Within transition-state theory on ωB97M-V//r²SCAN+rVV10, the reaction HfCl4 → HfCl3* + Cl* on a-HfO2 with 6.7 F/nm² (1.19 nm² cell, gas at 10 Pa) (remark: r2SCAN+rVV10 missed its lab check on sticking probabilities; a lower path may exist; an unconfirmed saddle; includes a rearrangement of the surface; one patch of a glass that a learned potential made; the product can fall back, so it assumes a further step that takes 1 s; the saddle may be that of another motion; the slab has a lower form; with estimated vibrations) is found to have a log10 of the net rate per site in s⁻¹ at 150 °C, ignoring competing reactions of -0.3, a log10 of the net rate per site in s⁻¹ at 250 °C, ignoring competing reactions of -0.2, a log10 of the net rate per site in s⁻¹ at 350 °C, ignoring competing reactions of -0.2 and a log10 of the net rate per site in s⁻¹ at 450 °C, ignoring competing reactions of -0.4.
The reaction Ta(NtBu)(NMe2)3 → Ta(NtBu)(NMe2)2* + NMe2* (Ta(NtBu)(NMe2)3 = (tert-butylimido)tris(dimethylamido)tantalum) at a full inhibitor layer of aniline (bound by aniline → C6H6N* + ½ H2; 2.7 per nm²) on bare (110) face of tungsten (1.48 nm² cell, gas at 10 Pa) was studied in transition-state theory on optB88-vdW//r²SCAN+rVV10 (remark: not checked against measurements; the inhibitors move aside, over an unknown barrier; the product can fall back, so it assumes a further step that takes 1 s; with estimated vibrations), where its log10 of the net rate per site in s⁻¹ at 150 °C, ignoring competing reactions equals -14.5, its log10 of the net rate per site in s⁻¹ at 250 °C, ignoring competing reactions equals -15.3 and its log10 of the net rate per site in s⁻¹ at 350 °C, ignoring competing reactions equals -15.9.
Within transition-state theory on HSE06-D3(BJ)//r²SCAN+rVV10, the reaction O-H* + Ru(tmm)(CO)3 → O-Ru(CO)3(tmm·H)* (Ru(tmm)(CO)3 = tricarbonyl(trimethylenemethane)ruthenium) at a full inhibitor layer of butanethiol (bound by BuSH → C4H9S* + H*; 0.7 per nm²) on dehydrated amorphous SiO2 with 1.4 free OH groups per nm² and strained, exposed Si atoms (1.45 nm² cell, gas at 10 Pa) (remark: not checked against measurements; from a constrained structure, not a true saddle; one patch of a glass that a learned potential made; the product can fall back, so it assumes a further step that takes 1 s; the slab has a lower form; the true top may be higher; with estimated vibrations) is found to have a log10 of the net rate per site in s⁻¹ at 150 °C, ignoring competing reactions of -6.8, a log10 of the net rate per site in s⁻¹ at 250 °C, ignoring competing reactions of -6.4 and a log10 of the net rate per site in s⁻¹ at 350 °C, ignoring competing reactions of -7.4.
The reaction Mo(CO)6 → Mo(CO)5* + CO* at a full inhibitor layer of butylamine (bound by BuNH2 → C4H10N* + ½ H2; 5.6 per nm²) on clean TiN (100) facet (1.78 nm² cell, gas at 10 Pa) was studied in transition-state theory on rev-vdW-DF2//r²SCAN+rVV10 (remark: not checked against measurements; from a constrained structure, not a true saddle; its electronic state is in doubt; the final products' energy is unknown; with estimated vibrations), where its log10 of the net rate per site in s⁻¹ at 150 °C, ignoring competing reactions equals -50.6, its log10 of the net rate per site in s⁻¹ at 250 °C, ignoring competing reactions equals -41.3 and its log10 of the net rate per site in s⁻¹ at 350 °C, ignoring competing reactions equals -35.0.
Within transition-state theory on rev-vdW-DF2//r²SCAN+rVV10, the reaction C6H18NSi2* + H2 → SiMe3(NHSiMe3) + H* at a full inhibitor layer of hexamethyldisilazane (bound by SiMe3(NHSiMe3) → Si2C6H18N* + ½ H2; 1.9 per nm²) on bare (0001) face of ruthenium (1.57 nm² cell, gas at 10 Pa) (remark: r2SCAN+rVV10 missed its lab check on layers' densities and losses; a barrierless path may exist; a higher saddle may lie on the way; the loss may only thin the layer) is found to have a log10 of the net rate per site in s⁻¹ at 150 °C, ignoring competing reactions of -1.4, a log10 of the net rate per site in s⁻¹ at 250 °C, ignoring competing reactions of 1.0, a log10 of the net rate per site in s⁻¹ at 350 °C, ignoring competing reactions of 1.5 and a log10 of the net rate per site in s⁻¹ at 450 °C, ignoring competing reactions of 1.8.
The reaction HfCp(NMe2)3 → C11H22HfN3* + H* (by C-H scission; HfCp(NMe2)3 = (cyclopentadienyl)tris(dimethylamido)hafnium) at a full inhibitor layer of octylphosphonic acid (bound by OctPO3H2 → PC8H18O3* + ½ H2; 5.4 per nm²) on bare (111) face of copper (1.48 nm² cell, gas at 10 Pa) was studied in transition-state theory on rev-vdW-DF2//r²SCAN+rVV10 (remark: not checked against measurements; a surface atom is drawn up, over an unknown barrier; from a constrained structure, not a true saddle; its electronic state is in doubt; the final products' energy is unknown; with estimated vibrations), where its log10 of the net rate per site in s⁻¹ at 150 °C, ignoring competing reactions equals -48.6, its log10 of the net rate per site in s⁻¹ at 250 °C, ignoring competing reactions equals -39.8 and its log10 of the net rate per site in s⁻¹ at 350 °C, ignoring competing reactions equals -33.8.